Calculated properties

W2MoSe2Te4 (space group #187) was studied in r2SCAN+rVV10, where its lattice parameter a equals 3.457 Å and its c equals 21.47 Å.

CsPdCl3 (space group Ibam) was studied in PBEsol, where its lattice parameter a equals 10.43 Å, its b equals 13.55 Å and its c equals 8.779 Å.

Zinc incorporated on the nickel sublattice (ZnNi) in Ba6NiCu (space group #163) (sublattice concentration 1/4) was studied in r2SCAN, where its lattice parameter a equals 7.892 Å, its c equals 15.16 Å, its average of the 6 shortest interatomic distances from the doping site equals 3.343 Å and its volume change per atom equals 1.703 %.

Within r2SCAN, CaLa2SnN (space group #10) is found to have a lattice parameter a of 4.950 Å, a b of 5.091 Å and a c of 5.095 Å.